{"formula": "CuZn2ScSe4", "sg": "I-42m", "xc": "PET-OMat-S (machine-learned potential)", "B0 [GPa]": 57}